Computed values

diamond cubic Si (space group Fd-3m, cubic), Ni_Si center, defect charge -1, spin moment 1 μ_B, 1×10²⁰ defects per cm³, phonon-electron scattering not included by HSE06 (partly with r²SCAN force constants) + T-matrix and Boltzmann transport (remark: the same calculation in r2SCAN missed its lab check on dopants that give free carriers; leaves out scattering by the defect's spin or reorientation; rough, as its electronic state depends on the k-points) → suppression of the phonon thermal conductivity at 300 K 80 %, excess thermal resistivity at 300 K 23 m K/kW
amorphous phase of In-Ga-Zn-O with 3:1:1 cation stoichiometry, In atom (neighbours O at 2.14, 2.15, 2.20, 2.20 and 2.31 Å; H at 1.89 Å; nearest metal Zn at 3.05 Å; 1.89 Å from the defect) at interstitial H (charge -1; as H on metal; nearest metals In at 1.9 Å, In at 2.2 Å, Ga at 2.8 Å, Zn at 2.9 Å and In at 2.9 Å) by HSE06 on r²SCAN geometries (remark: such values missed their lab check, which had only other elements; a learned potential made the glass; usually not the lowest form at this charge) → quadrupole coupling constant C_Q of ¹¹⁵In 224 MHz, electric field gradient asymmetry parameter 0.64